Simulation summary

DFT-PBEsol run on K2Al2SeS3 [P1] finished: transverse speed of sound in a polycrystal = 1.768 km/s, elastic Debye temperature = 188.5 K